[r2SCAN] InGaZnO4 with an amorphous structure, O atom (bonded to 1 In, 1 Ga and 2 Zn; 2.72 Å from the defect) at an O vacancy holding two H (charge +2; as one H on metal and a hydroxyl; the missing O was bonded to 1 In and 2 Ga; nearest metals Ga at 1.9 Å, Ga at 2.1 Å, In at 2.3 Å, Zn at 2.9 Å and Zn at 3.1 Å) (remark: such values missed their lab check; a learned potential made the glass; includes a lasting rearrangement of the glass): C_Q (e²qQ/h) of ¹⁷O = -2.34 MHz, electric field gradient asymmetry parameter = 0.39